Simulation summary

Q: What does DFT (r2SCAN) give for Ca7N2Tl3 in Cmmm?
A: The ρ(300 K) is 36.5 μΩ cm.

Task: estimate the DFT (r2SCAN) result for Re2Ti in I4/mmm.
Answer: ρ(300 K) 10.6 μΩ cm

Q: What does DFT (r2SCAN) give for AlC2Hf3 MAX phase in P6_3/mmc?
A: The ρ(300 K) is 20.3 μΩ cm.

Q: What does DFT-PBEsol give for F2NSc2 in P-3m1?
A: The ρ(300 K) is 24.2 μΩ cm.